DFT results

r²SCAN+rVV10 run on monoclinic ZnSn2Se4 (zinc tin selenide) [C2] finished: NN Zn–Se separation = 2.44 Å, NN Sn–Se separation = 2.54 Å
r²SCAN+rVV10 run on Sr11Sb10 [I4/mmm] finished: minimum Sb–Sb interatomic distance = 2.94 Å, NN Sr–Sb separation = 3.12 Å
r²SCAN+rVV10 run on hexagonal Ra3GaN3 (radium gallium nitride) [P63/m] finished: NN Ga–N separation = 1.90 Å, NN Ra–N separation = 2.76 Å
r²SCAN+U+rVV10 run on BaV2Cl6 [P-31m] finished: NN V–Cl separation = 2.50 Å, NN Ba–Cl separation = 3.05 Å
r²SCAN+rVV10 run on monoclinic Cs3YTh2Se6 (cesium yttrium thorium selenide) [C2/m] finished: NN Y–Se separation = 2.91 Å, NN Th–Se separation = 2.96 Å, NN Cs–Se separation = 3.54 Å
DFT (r2SCAN) run on Mn2Pd4InSb [R-3m] finished: NN Mn–Pd separation = 2.74 Å, NN Pd–Sb separation = 2.75 Å, NN Pd–In separation = 2.78 Å
DFT (r2SCAN) run on orthorhombic intermetallic FeRh6Al5 [Cmmm] finished: NN Rh–Al separation = 2.57 Å, NN Fe–Rh separation = 2.58 Å
r²SCAN+rVV10 run on tetragonal BaSc2As2 (barium scandium arsenide) [I4/mmm] finished: NN Sc–As separation = 2.72 Å, NN Ba–As separation = 3.62 Å
DFT (r2SCAN) run on monoclinic intermetallic ZrTi5 [C2/c] finished: minimum Ti–Ti interatomic distance = 2.67 Å, NN Zr–Ti separation = 2.76 Å
DFT (r2SCAN) run on orthorhombic Rb2PdAuO4 (rubidium palladium gold oxide) [Amm2] finished: NN Pd–O separation = 1.98 Å, NN Au–O separation = 1.99 Å, NN Rb–O separation = 2.82 Å
DFT (r2SCAN) run on triclinic CuMnPa2O8 (copper manganese protactinium oxide) [P1] finished: NN Mn–O separation = 1.88 Å, NN Cu–O separation = 1.92 Å, NN Pa–O separation = 2.09 Å
r²SCAN+rVV10 run on orthorhombic KN3H8 [C2221] finished: NN N–H separation = 1.02 Å, NN K–N separation = 2.77 Å
r²SCAN+rVV10 run on triclinic CuC6O6S2F4·6H2O [P-1] finished: NN H–O separation = 0.97 Å, NN C–F separation = 1.33 Å, minimum C–C interatomic distance = 1.39 Å, NN O–S separation = 1.45 Å, NN Cu–O separation = 1.95 Å
r²SCAN+U run on orthorhombic VBa2O3F [Pmmn] finished: NN V–O separation = 1.88 Å, NN V–F separation = 2.51 Å, NN Ba–O separation = 2.64 Å
r²SCAN+rVV10 run on monoclinic C4H5ErN2O7S [P21/c] finished: NN O–S separation = 1.46 Å, NN Er–O separation = 2.25 Å
DFT (r2SCAN) run on rhombohedral intermetallic Ca2Ag9In [R-3m] finished: minimum Ag–Ag interatomic distance = 2.77 Å, NN Ca–Ag separation = 3.14 Å, NN Ag–In separation = 3.23 Å
DFT (r2SCAN) run on tetragonal intermetallic Y2PtGa [P4/mmm] finished: NN Y–Pt separation = 3.02 Å, NN Y–Ga separation = 3.10 Å
DFT (r2SCAN) run on orthorhombic intermetallic Sr2MnRh2 [Immm] finished: NN Mn–Rh separation = 2.56 Å, NN Sr–Rh separation = 3.15 Å
DFT (r2SCAN) run on rhombohedral Cr6CN3 [R3] finished: NN Cr–N separation = 1.95 Å, NN Cr–C separation = 1.97 Å
DFT (r2SCAN) run on tetragonal Sr2Cu3AuGe4 (strontium copper gold germanide) [P-4m2] finished: NN Cu–Ge separation = 2.46 Å, NN Au–Ge separation = 2.57 Å, NN Sr–Ge separation = 3.27 Å
DFT (r2SCAN) run on BaAu2Sn [R-3m] finished: NN Au–Sn separation = 2.84 Å, NN Ba–Au separation = 3.48 Å
DFT (r2SCAN) run on tetragonal intermetallic HfRh5Zn4 [P4/mmm] finished: NN Rh–Zn separation = 2.58 Å, NN Hf–Rh separation = 2.71 Å
r²SCAN+rVV10 run on monoclinic RbAgRuCl6 (rubidium silver ruthenium chloride) [C2] finished: NN Ru–Cl separation = 2.31 Å, NN Ag–Cl separation = 2.59 Å, NN Rb–Cl separation = 3.24 Å
DFT (r2SCAN) run on MnPd2Zn [P4/mmm] finished: NN Mn–Pd separation = 2.68 Å, NN Pd–Zn separation = 2.68 Å
r²SCAN+U run on SrCu3Hf4O12 [Im-3] finished: NN Cu–O separation = 1.99 Å, NN Hf–O separation = 2.09 Å, NN Sr–O separation = 2.74 Å
r²SCAN+rVV10 run on tetragonal CdSrGeCl6 [P42nm] finished: NN Cd–Cl separation = 2.63 Å, NN Ge–Cl separation = 2.64 Å, NN Sr–Cl separation = 2.85 Å
DFT (r2SCAN) run on orthorhombic intermetallic La2Au3Al5 [Ibam] finished: NN Au–Al separation = 2.54 Å, NN La–Al separation = 3.25 Å
r²SCAN+rVV10 run on monoclinic La4GeSb2Te [P2/m] finished: NN La–Ge separation = 3.13 Å, NN La–Sb separation = 3.19 Å, NN La–Te separation = 3.25 Å
r²SCAN+rVV10 run on Cs3Tm2YS6 [C2/m] finished: NN Tm–S separation = 2.72 Å, NN Y–S separation = 2.76 Å, NN Cs–S separation = 3.43 Å
DFT (r2SCAN) run on Ti5CoGa4 [P4/mmm] finished: NN Ti–Co separation = 2.56 Å, NN Ti–Ga separation = 2.78 Å
DFT (r2SCAN) run on tetragonal intermetallic NbMnRu2 [P4/mmm] finished: NN Mn–Ru separation = 2.67 Å, NN Nb–Ru separation = 2.67 Å
DFT (r2SCAN) run on trigonal BaMgBe2B2O6F2 [P-3c1] finished: NN B–O separation = 1.38 Å, NN Be–F separation = 1.62 Å, NN Mg–O separation = 2.11 Å, NN Ba–F separation = 2.70 Å